Simulation summary

[PET-MAD-S 1.6 (machine-learned potential)] SnPt3S8 (P2/m), sheet, 1 layer (remark: doubtful: it includes the strain energy of another functional's geometry): ΔE_f = -0.48 eV atom⁻¹
[r2SCAN+rVV10] CoTeMoO6, neutral Co vacancy in a sheet, 36-atom cell (remark: not the ground state; doubtful): EA = 7.31 eV
[HSE06] monoclinic Rb4HCl2Br (P2/m): theoretical largest eigenvalue gap in the neighborhood of the Fermi level = 4.445 eV, theoretical energy of the lowest unoccupied state relative to the highest occupied state = 4.445 eV
[GGA-PBEsol] La4Pd2Ag5 (P-1), neutral Ag vacancy (site 3 of 3), 33-atom cell: DOS within ~0.4 eV of E_F = 0.701 states/eV per atom
[GGA-PBEsol] orthorhombic Ca2Pt7GaP3 (F222) (remark: doubtful: it relaxed to a cell whose proportions differ from the given one's by over 8%): DOS within ~0.4 eV of E_F = 0.341 states/eV per atom
[r2SCAN+D3(BJ)] orthorhombic VMo2TaS8 (Pmm2): cell length a = 3.213 Å, b = 12.11 Å, c = 5.575 Å
[HISS] AgCuSb (P4/nmm), (100) surface, 12.5 Å film: vacuum work function = 4.86 eV
[LDA] trigonal Mg3Y3PtGa2 (P31m), neutral Y vacancy, 27-atom cell: DOS within ~0.4 eV of E_F = 0.778 states/eV per atom
[PET-MAD-S 1.6 (machine-learned potential)] BiSb3Te6 (P21/m) (remark: without LO-TO splitting): maximum zone-center phonon frequency (no LO-TO splitting) = 173 cm⁻¹
[GFN1-xTB (tight binding)] rhombohedral Ge13Si (R3): modulus of rigidity (Hill average) = 32.27 GPa, Young's modulus (Voigt–Reuss–Hill average) = 83.60 GPa, elastic modulus C11 = 114.5 GPa, elastic modulus C12 = 46.98 GPa, elastic modulus C13 = 42.81 GPa
[GGA-PBEsol] cubic Si3As4 (P-43m), neutral As vacancy, 28-atom cell, As-rich: energy of formation = 2.09 eV
[r2SCAN+SOC] tetragonal Mg3RhCu2 (P4/mmm): ΔE_f = -0.22 eV atom⁻¹